- rhombohedral ZrMoN2 (space group No. 166): PBE volume 11.1 A^3/atom